Calculated properties

Crystal	Symmetry	Case	Theory	Theoretical band gap [eV]
RbK2PtO4	I-4m2	(100) surface, 15.8 Å film	HSE	0.00
CaAl2Te4	I422	-	DFT-LDA	1.30